DFT results

Compound; Space group; Theory; Formation energy from the elements [eV per atom]
CsZnI3; Cmc2_1; GGA-PBEsol; -1.18
Zr4Te3Se; C2; r2SCAN meta-GGA; -1.13
TiVAl2; I4/mmm; HSE06 hybrid DFT; -0.40
Be2Cd2SeTe3; Amm2; PET-OMat-S (machine-learned potential); -0.41